First-principles data

With r2SCAN, we obtain for BaSiBr₆ (space group Fm3̄m) a calculated band gap of 2.0 eV.
Calculations on Ni₂Co₄Ir (space group R3m) with MACE-MPA-0 (machine-learned potential) yield a formation energy from the elements of 0.1 eV atom⁻¹.
With r2SCAN, we obtain for WNb₆TaC₄ (space group P3m1) (at 4 GPa) an a of 3.105 angstrom, a length of lattice vector c of 19.60 angstrom, a D_calc of 9.844 g/cm³, an average nearest-neighbour interatomic distance of 2.173 angstrom, a min. Ta–1NN distance of 2.175 angstrom and a longest Ta bond length in the first coordination shell of 2.175 angstrom.
With PBEsol, we obtain for moganite (SiO₂) (space group C2/c) ([100] axis strained uniaxially by -1.5%) a hole eff. mass (directional harmonic avg.) of 2.968 m0, an E(ε) − E(0) of 0.892 meV/atom and a uniaxial stress (tension positive) of -1.077 GPa.